DFT results

We ran rev-vdW-DF2 on the reaction (CH3)2NNH2* → N(CH3)2* + NH2* on Ru(0001) precovered with 11.8 F per nm² (1.02 nm² cell) (remark: this method missed its lab check on clean surfaces' barriers; the barrier may be too high, as the path starts above the reactants' lowest state; any barrier to entering the layer is left out) and found that its transition-state energy referenced to the vapour-phase reactant is -0.51 eV.